Computed values

With r2SCAN on HSE06 geometries, we obtain for Nb on Si's site in zinc-blende SiGe in F-43m (an ordered alloy, charge -1, spin 1, about Td symmetry, nucleus: Nb with 4 Ge at 2.53 Å, part of the defect and with the most spin) (remark: not checked against measurements) a quadrupole coupling eQVzz/h of ⁹³Nb of 0.00 MHz.
Calculations on an O atom (bonded to 3 Ga; 2.72 Å from the defect) at interstitial H (charge -1; as H on metal; nearest metals Ga at 1.6 Å, Ga at 3.3 Å, Ga at 3.4 Å, Ga at 3.5 Å and Ga at 3.5 Å) in Ga-Zn-O in the amorphous phase (Ga:Zn at. ratio 2:1) with HSE06 on r2SCAN geometries (remark: such values missed their lab check; a learned potential made the glass; usually not the lowest form at this charge) yield a quadrupole coupling C_Q of ¹⁷O of 6.47 MHz.
With r2SCAN with semicore states, we obtain for an In atom (bonded to 6 O at 2.13 to 2.27 Å) in In-Zn-O in the amorphous phase (In:Zn at. ratio 1:1) (defect-free, quenched sample 6) (remark: such values missed their lab check, which had only other elements; a learned potential made the glass) a quadrupole coupling C_Q of ¹¹⁵In of -91 MHz.
With r2SCAN-D4/SMD//B3LYP-D4 with no outer waters, we obtain for the aqueous conversion of [Sn(C3H2O4)(OH)2(H2O)2] and C3H4O4 into [Sn(C3H2O4)2(H2O)2] with elimination of 2 H2O (ligand, in any protonation state: malonate) (remark: not checked against measurements, and ωB97M-V/SMD's mean absolute error on binding constants is 9.3 log units) a log10 of the equilibrium constant at 25 °C of 1.4.
With LC-ωPBE-D3(BJ)/SMD//B3LYP-D4, we obtain for the HO2⁻-mediated cleavage of the Si-N bond of the silicon nitride cluster model Si(NHSiH3)2(OH)-NHSiH3 in water, the O-O bond of HO2⁻ staying intact (3 further explicit waters, etchant at 1 mol/L, associative path) (remark: this method missed its lab check) a Gibbs energy of the product complex relative to the separated reactants (25 °C) of -8.7 kJ/mol.
Calculations on a vacancy of O next to interstitial H in HfO2 in Pca21 (charge -3, at a 3-fold site of O, C1 symmetry) with RPBE at r2SCAN's lattice (remark: the structure may be metastable in r2SCAN) yield a mean distance from H to 2 Hf neighbours (for the defect's H) of 1.898 Å.
With PBEsol, we obtain for Cr migration by the vacancy mechanism in Ta in Im-3m (path: the lowest for long-range travel, on Ta's site, paired with a vacancy of Ta) (remark: this method missed its lab check) a lowest principal value of the saddle's elastic dipole less the ground state's orientation average (positive if it expands the crystal) of 2.9 eV, a middle principal value of the saddle's elastic dipole less the ground state's orientation average (positive if it expands the crystal) of 2.9 eV and a highest principal value of the saddle's elastic dipole less the ground state's orientation average (positive if it expands the crystal) of 3.8 eV.
Calculations on the Si_{Hf}-Si_{Hf} complex in HfZrO4 in Pc, #7 (polar orthorhombic phase, Hf and Zr in alternate (001) planes, charge 0, C1 symmetry, local vibrational mode: the 3rd highest of 3 found about its light atoms, mostly of atoms other than the defect's Si and Si) with PBEsol at r2SCAN's lattice (remark: its lab check passed, but had no case like this; may lie within the host's longitudinal optical band) yield a harmonic wavenumber (96-site cell, one k-point) of 785 cm-1.
Calculations on the Ga_{Sn}-Vac_{O} complex in rutile SnO2 in P42/mnm, #136 (charge +2, spin 1/2, about Cs symmetry, nucleus: Sn with 6 O at 2.05 to 2.11 Å, 4.7 Å from the atom with the most spin, mean of 2 alike) with PBEsol on HSE06 geometries yield a net spin on the atom (in its Voronoi cell) of 0.000 electrons.
Calculations on the reaction O-TaCl4* + AlHMe2 → O-TaHCl3* + AlMe2Cl (ligand swap with a co-reactant; following O-H* + TaCl5 → O-TaCl4* + HCl; the grafted Ta is bonded to one O and one OH of the surface) on α-cristobalite SiO2(101) with 4.9 single silanols per nm² (1.63 nm² cell) with transition-state theory on rev-vdW-DF2//r2SCAN+rVV10 (remark: not checked against measurements; the products lie above the transition state; the saddle may be that of another motion) yield a log10 of the rate of crossing the barrier in s⁻¹ (from the gas at 1 Torr, per free site, 400 °C) of 4.6, a log10 of the rate constant of crossing the barrier in s⁻¹ (from the adsorbed state, 100 °C) of 5.7, a log10 of the rate constant of crossing the barrier in s⁻¹ (from the adsorbed state, 200 °C) of 7.2, a log10 of the rate constant of crossing the barrier in s⁻¹ (from the adsorbed state, 300 °C) of 8.2 and a log10 of the rate constant of crossing the barrier in s⁻¹ (from the adsorbed state, 400 °C) of 8.9.
With rev-vdW-DF2//r2SCAN+rVV10, we obtain for ClF3(ads) on bare β-phase Si3N4(0001) (coverage 0.67 per nm², reacted: split into Cl (on N) and 3 × F (on Si), 3 Cl-F bonds opened) (remark: not checked against measurements; the surface is metastable, as it has a lower form) a reactive adsorption energy from the gas (negative if exothermic) of -11.75 eV.
Calculations on polar orthorhombic (Pca21) HfO2 with Ce on 12.5% of the cation sites ((111) film at +2% biaxial strain, one quasi-random Hf28Ce4O64 cell, uniform polarization reversal with the polar and spacer layers swapping roles) with HSE06 on r2SCAN+rVV10 geometries (remark: another path to the same state is lower) yield a computed band gap (at the transition state) of 4.02 eV.
Calculations on an intermediate of the gas-phase ligand exchange Rh(EtCp)(CO)2 + AlCl3 → RhCl(CO)2 + Al(EtCp)Cl2 (singlet, with both the old and the new bonds) with r2SCAN-D4//ωB97X-D3(BJ) (remark: not checked against measurements) yield an enthalpy at 298 K relative to the separated reactants of -28.1 kJ/mol.
With HISS, we obtain for Be_{Zr} in baddeleyite (ZrO2) (net spin 0 μB at charge 0 and 1 μB at charge -1, in a metastable form at charge -1) (remark: it has rearranged away from the named sites; the same atoms are lower as another defect; a lower electronic state was found; one charge is never the lowest (negative U); one vibration describes it poorly; the host also self-traps holes; from an extrapolated curve; such barriers missed their lab check, and real ones can be far lower) a Marcus capture barrier (hole capture at charge -1) of 0.15 eV.
With HSE06 on r2SCAN geometries, we obtain for ZnSe (F-43m) at a substitutional Br doping level of 6.9×10²⁰ cm⁻³ (Se-site dopant fraction x = 3.12%) (periodic array of neutral dopants, at the undoped r2SCAN lattice, no spin-orbit coupling) (remark: this method missed its lab check) a computed change in the band gap (undoped host with as many electrons in jellium) of -0.075 eV.
Calculations on a Zn atom (bonded to 5 O; to 4 O without the defect; 3.35 Å from the defect) at interstitial H (charge -1; as H on metal; nearest metals Zn at 1.6 Å, Zn at 1.9 Å, In at 2.2 Å, Zn at 3.0 Å and Zn at 3.1 Å) in In-Zn-O in the amorphous phase (In:Zn at. ratio 1:3) with r²SCAN (remark: such values missed their lab check; a learned potential made the glass; usually not the lowest form at this charge; the sign means little, as η is near 1) yield a quadrupole coupling C_Q of ⁶⁷Zn of -10.4 MHz and a field-gradient asymmetry η of 0.91.